Calculated properties

* Sr2CaO3 (P-3m1), O monovacancy, crystallographic site 2d, x/a = 1/3, y/b = 2/3, z/c = 0.85: r²SCAN with HSE06 band edges (remark: further charges may be stable) unpaired electron count at charge +2 0.00, unpaired electron count at charge +1 1, unpaired electron count at charge 0 0.00